{"compound": "CsTlNpF6", "space_group": "No. 149", "method": "HSE06", "calculated bandgap [eV]": 4.12}
{"compound": "Sc2TiCu", "space_group": "No. 123", "method": "r2SCAN", "Ranganathan–Ostoja-Starzewski anisotropy index": 1.5}
{"compound": "SrCaTi2O6", "space_group": "No. 26", "method": "r2SCAN", "e⁻ polaron eff. mass [m_e]": 1.9}
{"compound": "BiScTe3", "space_group": "R3m", "system": "F on Te's site, site 3a at 0 0 0.82", "method": "HSE06", "(-1/+1) thermodynamic transition level above the valence band edge [eV]": 0.89, "(-1/+1) thermodynamic transition level below the conduction band edge [eV]": 0.40}
{"compound": "hexagonal Pd2Si(10-10) deposited on orthorhombic Ba2ZnAs2(010)", "method": "r2SCAN+rVV10", "remark": "this method failed a lab check: work of separation", "work of separation W_sep [J/m²]": 1.25}
{"compound": "YScFe4", "space_group": "No. 216", "method": "r2SCAN", "compression modulus [GPa]": 102}
{"compound": "MnRhIrPt", "space_group": "Pmmm", "system": "193Ir Mössbauer spectrum", "method": "r2SCAN", "electric quadrupole splitting at the iridium nucleus [mm/s]": -0.94, "V_zz at the Ir nucleus [×10²¹ V/m²]": -5.47, "asymmetry parameter η of the Ir EFG tensor": 0.85}
{"compound": "TiSi2(010) [Cmcm] deposited on cubic TiW(100) [bcc (100)]", "method": "r2SCAN+rVV10", "remark": "the work of separation and contact potential missed their lab checks", "junction contact potential [eV]": 1.08}